Calculated properties

With DD-PBE0 on HSE06 geometries, we obtain for La_Hf–Y_Zr in HZO (HfZrO4) (space group Pc, no. 7) (polar orthorhombic phase, Hf and Zr in alternate (001) planes, charge -1, spin 1/2, about C1 symmetry, nucleus: Hf with 7 O at 2.02 to 2.22 Å, 2.2 Å from the atom with the most spin) (remark: this charge is never the stable one; the defect's images may have set the spin's place) a net spin on the atom (in its Voronoi cell) of -0.017 electrons. With transition-state theory with Eckart tunneling on r2SCAN-D4//ωB97X-D3(BJ), we obtain for the gas-phase ligand exchange SiHI2CH2CH3 + Zn(C2H5)2 → SiI2(CH2CH3)2 + ZnH(C2H5) (remark: not checked against measurements) a log10 of the rate constant in cm³ molecule⁻¹ s⁻¹ (100 °C, high-pressure limit) of -30.1, a log10 of the rate constant in cm³ molecule⁻¹ s⁻¹ (200 °C, high-pressure limit) of -27.3, a log10 of the rate constant in cm³ molecule⁻¹ s⁻¹ (300 °C, high-pressure limit) of -25.4 and a log10 of the rate constant in cm³ molecule⁻¹ s⁻¹ (400 °C, high-pressure limit) of -24.1. Calculations on an O atom (bonded to 4 In; 3.97 Å from the defect) at an O vacancy (charge +2; the missing O was bonded to 4 In; nearest metals In at 2.2 Å, In at 2.4 Å, In at 2.5 Å, In at 2.8 Å and Zn at 3.3 Å) in amorphous In-Ga-Zn-O (In:Ga:Zn = 3:1:1) with DFT (r2SCAN) (remark: such values missed their lab check; a learned potential made the glass; includes a lasting rearrangement of the glass) yield a quadrupole coupling C_Q of ¹⁷O of -1.95 MHz and a field-gradient asymmetry η of 0.65. Calculations on Si_Ga–Va_In in monoclinic IGZO (InGaZnO4) (space group P2/m, no. 10) (cation-ordered structure, In site coordinated by 6 O, average distance 2.19 Å, total magnetic moment 2 μB for q = 0 and 1 μB for q = -1) with hybrid DFT (HSE06) (remark: one charge is never the lowest (negative U); the same atoms are lower as another defect) yield a mass-weighted displacement ΔQ between the charge states (0/-1) of 2.89 amu^½ Å and a largest displacement of an atom between the charge states (0/-1) of 0.18 Å. Calculations on Ge_La–Va_O in A-type lanthanum oxide (charge 0, spin 1/2, on the O site with 4 La at a mean 2.39 Å, about Cs symmetry, nucleus: Ge with 2 O at 1.91 Å, part of the defect and with the most spin) with r2SCAN on HSE06 geometries (remark: this charge is never the stable one; the isotropic part lacks core polarization) yield an isotropic ⁷³Ge hyperfine coupling a of -7.60 MHz and an axial ⁷³Ge hyperfine coupling b (A∥ = a + 2b) of -24.8 MHz. With r2SCAN-D4//ωB97X-D3(BJ), we obtain for the gas-phase ion-pair formation e⁻ + P(SiMe3)Cl2 → PCl2⁻ + SiMe3⁺ + e⁻ (remark: not checked against measurements) a thermochemical threshold energy at 0 K of 7.54 eV. With r2SCAN-D4//rev-vdW-DF2, we obtain for solid C18H45B3N6 (SMILES CC(C)N(B1NB(N(C(C)C)C(C)C)NB(N(C(C)C)C(C)C)N1)C(C)C) (molecular crystal, space group No. 9 (Cc), 2 formula units per primitive cell) (remark: the same calculation in rev-vdW-DF2 missed its lab check on differences between like compounds) a static sublimation energy (no vibrations) of 119.9 kJ/mol, a sublimation enthalpy at 298 K of 117.7 kJ/mol and a D4 dispersion part of the static sublimation energy of 87.7 kJ/mol. With DFT (r2SCAN), we obtain for Cl_O–Ga_Zr in monoclinic zirconia (ground-state configuration in each charge state) (remark: not checked against measurements) a relaxation volume (charge 0) of 6.7 Å³, a slope of the formation energy with tensile biaxial strain in the (001) plane (charge 0) of -32 meV/% and a slope of the formation energy with tensile strain under uniaxial stress along [100] (charge 0) of -29 meV/%.